1. La<sub>3</sub>Mg<sub>3</sub>IrAu<sub>2</sub> [P-62m]: r²SCAN ΔE<sub>f</sub> -0.67 eV atom⁻¹
2. YRh2P [Cmcm]: r²SCAN ΔE<sub>f</sub> -1.18 eV atom⁻¹
3. orthorhombic BiSbSe<sub>3</sub>: r2SCAN+rVV10 ΔE<sub>f</sub> -0.36 eV atom⁻¹
4. C<sub>11</sub>H<sub>8</sub>HgI<sub>3</sub>N<sub>3</sub>O [C2/m]: r2SCAN+rVV10 ΔE<sub>f</sub> -0.07 eV atom⁻¹